DFT results

| formula | system | method | remark | result |
|---|---|---|---|---|
| clean Mo(110) | reaction InCp → In* + C5H5* (InCp = (cyclopentadienyl)indium) at a full inhibitor layer of aniline (bound by aniline → C6H6N* + ½ H2; 2.6 per nm²), less one molecule per cell,, cell footprint 1.54 nm², gas pressure set to 10 Pa | transition-state theory on r2SCAN+rVV10 | not checked against measurements; with estimated vibrations | k$_B$ T² d ln k/dT for the reaction from the adsorbed state at 250 °C 0.36 eV; log10 of the attempt frequency for reaction from the adsorbed state in s⁻¹ at 250 °C 13.1; decadic logarithm of the rate coefficient in s⁻¹ for reaction out of the adsorbed state at 250 °C 9.6; log k$_b$ (base 10, backward reaction, s⁻¹) at 250 °C 7.6; lg(r$_f$ / s⁻¹) per site, reverse reaction excluded, T = 250 °C 4.2 |
| bare W(110) | methoxo(methyl)bis(methylcyclopentadienyl)hafnium adsorbed on a full inhibitor layer of aniline (bound by aniline → C6H6N* + ½ H2; 2.7 per nm²), 1.48 nm² cell | transition-state theory on optB88-vdW//r2SCAN+rVV10 | not checked against measurements; with estimated vibrations | activation energy for molecular desorption from the Arrhenius equation at 250 °C 1.07 eV; log10 of the rate coefficient for molecular desorption in s⁻¹ at 150 °C 6.0; log10 of the rate coefficient for molecular desorption in s⁻¹ at 250 °C 8.5; log10 of the rate coefficient for molecular desorption in s⁻¹ at 350 °C 10.1 |